With HSE06 ΔSCF on r2SCAN+rVV10 geometries, we obtain for a surface Ga atom (bonded to 4 O, and to F of the adsorbate; 1.5 Å below the adsorbate-free surface's top heavy atom) beside reacted F2 (split into F (on Ga and Zn) and F (on Ga)) on amorphous InGaZnO₄ with 6.9 OH groups/nm² (surface concentration Γ = 0.86 nm⁻²) (remark: its lab check passed, but had no case like this; one small patch, and a learned potential made the glass; the surface is metastable, as it has a lower form; its calibration, in a metal, may not carry over; other products may be lower) an EB(Ga 2p3/2) (adsorbate-free surface E_vac = 0, calibrated to one experimental line) of 1122.78 eV.
Calculations on GaN(10-10), with one F on each top Ga and one H on each top N with r2SCAN ΔSCF on r2SCAN+rVV10 geometries (remark: its lab check passed, but had no case like this; its calibration, in a metal, may not carry over) yield a Ga 2p3/2 binding energy (interior line, about 6 Å deep, referenced to the vacuum level, calibrated to one measured line) of 1123.67 eV.